Computed values

r²SCAN predicts that monoclinic ZrSc₈N₆ [C2/m] (partner: Cu(111), face: (3 1 2)) has a r2SCAN work of adhesion to Cu(111) of 1.82 J/m2, a ratio of work of adhesion to work of cohesion for the interface with Cu(111) (DFT-r2SCAN) of 0.58 and an interface energy γ_int with the (111) face of copper from r²SCAN of 1.09 J/m2.